{"compound": "AlSb", "system": "-2.4% strain applied along the [110] axis", "method": "r²SCAN", "E(ε) − E(0) [meV per atom]": 4.724, "uniaxial stress σ (positive in tension) [GPa]": -2.162}